Calculated properties

YScC$_{3}$N$_{6}$ (Cm) | PBEsol | polycrystalline transverse sound velocity 3.869 km/s | Debye temperature derived from elastic moduli 569.2 K